Calculated properties

According to PET-OMat-S (machine-learned potential), a neutral cesium vacancy defect (Vac_Cs) in orthorhombic CsTeSeO6 [#74] (36-atom host supercell, chemical potentials taken from the elemental phases) has an E_f of 4.38 eV.

At the PET-OMat-S (machine-learned potential) level, a neutral tantalum vacancy defect (Vac_Ta) in monoclinic TiNb2TaC4 [#10] (32-atom host supercell, chemical potentials taken from the elemental phases) shows an E_f of 5.11 eV.

At the LDA level, a neutral Sb vacancy (site 1 of 2) in a sheet of GeSb2Te4 (28-atom cell, from the pure elements) (remark: doubtful: it includes the strain energy of another functional's geometry) shows an E_f of 1.06 eV.

According to GGA-PBE, a neutral scandium vacancy defect (Vac_Sc) (site 1 of 2) in monoclinic Sc4AlN5 [#12] (30-atom host supercell, chemical potentials taken from the elemental phases) has an E_f of 8.90 eV.